According to r2SCAN+rVV10, CeIS (space group Pbca, orthorhombic) (at 300 K) has a frequency at 50% cumulative lattice thermal conductivity for 100 nm grains of 50 cm^-1 and a frequency at 90% cumulative lattice thermal conductivity for 100 nm grains of 212 cm^-1.
At the r2SCAN+rVV10 level, Pa2N3Cl (space group C2/m) (at 600 K) shows a frequency at 50% cumulative lattice thermal conductivity for 100 nm grains of 61 cm^-1 and a frequency at 90% cumulative lattice thermal conductivity for 100 nm grains of 460 cm^-1.
According to r²SCAN, O12Sb5Y (space group R-3m, rhombohedral) (at 300 K) has a frequency at 50% cumulative lattice thermal conductivity for 100 nm grains of 106 cm^-1 and a frequency at 90% cumulative lattice thermal conductivity for 100 nm grains of 644 cm^-1.
According to r²SCAN, BaWO4 (barium tungsten oxide) (space group P2_1/c, monoclinic) (at 300 K) has a frequency at 50% cumulative lattice thermal conductivity for 100 nm grains of 45 cm^-1 and a frequency at 90% cumulative lattice thermal conductivity for 100 nm grains of 339 cm^-1.
According to r²SCAN, La2MgPtO6 (lanthanum magnesium platinum oxide) (space group P2_1/c, monoclinic) (at 600 K) has a frequency at 50% cumulative lattice thermal conductivity for 100 nm grains of 62 cm^-1 and a frequency at 90% cumulative lattice thermal conductivity for 100 nm grains of 217 cm^-1.
According to r²SCAN, CdP4 (space group P21/c) (at 300 K) has a frequency at 50% cumulative lattice thermal conductivity for 100 nm grains of 119 cm^-1 and a frequency at 90% cumulative lattice thermal conductivity for 100 nm grains of 387 cm^-1.
According to r2SCAN+U, FeMgO7P2 (space group P-1, triclinic) (at 300 K) has a frequency at 50% cumulative lattice thermal conductivity for 100 nm grains of 82 cm^-1 and a frequency at 90% cumulative lattice thermal conductivity for 100 nm grains of 264 cm^-1.
At the r2SCAN+rVV10 level, BiFO (space group Pnma, orthorhombic) (at 300 K) shows a frequency at 50% cumulative lattice thermal conductivity for 100 nm grains of 64 cm^-1 and a frequency at 90% cumulative lattice thermal conductivity for 100 nm grains of 345 cm^-1.
According to r²SCAN, Ca3SiO5 (space group P63mc) (at 300 K) has a frequency at 50% cumulative lattice thermal conductivity for 100 nm grains of 93 cm^-1 and a frequency at 90% cumulative lattice thermal conductivity for 100 nm grains of 263 cm^-1.
According to r²SCAN, As2Ni4Sb2Zr3 (space group I-42m, tetragonal) (at 300 K) has a frequency at 50% cumulative lattice thermal conductivity for 100 nm grains of 77 cm^-1 and a frequency at 90% cumulative lattice thermal conductivity for 100 nm grains of 175 cm^-1.
According to r2SCAN+rVV10, InAlSeS2 (space group Cmc21) (at 300 K) has a frequency at 50% cumulative lattice thermal conductivity for 100 nm grains of 55 cm^-1 and a frequency at 90% cumulative lattice thermal conductivity for 100 nm grains of 149 cm^-1.
According to r²SCAN, CsIn5S8 (cesium indium sulfide) (space group C2/m, monoclinic) (at 300 K) has a frequency at 50% cumulative lattice thermal conductivity for 100 nm grains of 57 cm^-1 and a frequency at 90% cumulative lattice thermal conductivity for 100 nm grains of 206 cm^-1.